Calculated properties

MgLa2P2 in P4/mbm, (101) surface, 10.6 Å film
functional: DFT (PBEsol)
electron affinity: 2.7 eV

hafnium niobium tin silicide (Hf3Nb3SnSi) in R-3
functional: WC
density of states within about 0.4 eV of the Fermi level: 0.997 states/eV per atom

Pd-Cu-Sn compound Pd3Cu3Sn2 in Pmm2, neutral Cu on the Pd site (site 2 of 2), 32-atom cell, from the pure elements
functional: DFT (PBEsol)
defect formation energy: 0.6 eV

Cu-Rh-Al compound Cu2RhAl3 in P4/mmm
functional: DFT (r2SCAN)
volume: 13 Å³/atom

neptunium sulfide (NpS) in Fm-3m, (001) slab, 8.1 Å film
functional: PBEsol+SOC
density of states within about 0.2 eV of the Fermi level: 3.302 states/eV per atom
largest spin moment on one atom: 3.355 μB
largest orbital moment on one atom, in size: 2.828 μB

CsKNaUCl6 in F-43m
functional: DFT (PBEsol)
energy of formation: -1.8 eV/atom

magnesium copper indium sulfide (MgCu2In2S5) in Cm, (010) slab, 7.9 Å film
functional: hybrid DFT (HSE06)
calculated band gap: 1.7 eV

SrPdCuAsSb(100) slab in P4/nmm, 9.0 Å film
functional: DFT (r2SCAN)
surface energy: 0.7 J/m2